LAK on r2SCAN geometries gives an O atom (bonded to 2 In and 1 Ga; 2.58 Å from the defect) at interstitial H (charge -1; as a hydroxyl; nearest metals Ga at 2.3 Å, Zn at 2.6 Å, In at 2.8 Å, In at 2.8 Å and Zn at 2.9 Å) in InGaZnO$_4$ (amorphous, low density, 5.53 g/cm³) (remark: such values missed their lab check; a learned potential made the glass; it may ionize in a larger cell; metals trap two of the electrons, and in HSE06 such forms are almost never as stable as charge +1; includes a lasting rearrangement of the glass) a C_Q(¹⁷O) of 5.45 MHz.